Calculated properties

rhombohedral InSe(0001) covered by trigonal CaZn<sub>2</sub>As<sub>2</sub>(0001)
functional: r2SCAN+rVV10 with HSE06 band edges
valence offset (film less substrate): 1.42 eV
conduction offset (film less substrate): 1.51 eV

rhombohedral Ba<sub>2</sub>NF(10-14) covered by tetragonal InGaP<sub>2</sub>(001) [zincblende (100)]
functional: r2SCAN+rVV10 with HSE06 band edges
valence offset (film less substrate): -0.428 eV
conduction offset (film less substrate): -0.486 eV